Computed values

## Ba2N2H [C2/c]
r2SCAN+D4 results
calculated band gap: 0.00 eV

## In2PN [P3m1, no. 156]
DFT (LDA) results
calculated band gap: 0.00 eV

## rock-salt PbSe [Fm-3m], +2.4% biaxial strain in the (110) plane, other dimensions held
HSE12 results
calculated band gap: 0.98 eV
measured: unstrained PbSe (halite, Fm-3m): band gap 0.27 eV

## TiTa2C3 [Immm, no. 71], at the lattice parameters of HfTa2C3
MS2 results
calculated band gap: 0.00 eV

## Ba2SrHf2O7 [I4/mmm, no. 139]
HLE16 results
calculated band gap: 3.88 eV

## Hf3Sb2 [R-3m, no. 166]
OFR2 results
calculated band gap: 0.00 eV

## CaMg2Cu2 [I4/mmm]
DFT-HSE06 results
calculated band gap: 0.00 eV

## YN [P63/mmc, no. 194], +3% shear deformation between [1-100] and [11-20]
evGW0@r2SCAN results
calculated band gap: 1.71 eV
measured: unstrained YN (Fm-3m): band gap 1.5 eV